DFT results

NiCo2Fe3 [P4/mmm], under uniaxial strain of +1% in the [001] direction / LDA (remark: doubtful: the average over energy may be far from the value at the Fermi level itself, and can even change the other way) / N(E) within ~0.2 eV of E_F: 1.180 states/eV per atom / spin polarization near the Fermi level: -71.91 %
NiPdGe2 [P2_1/c] / GGA-PBEsol / N(E) within ~0.4 eV of E_F: 0.339 states/eV per atom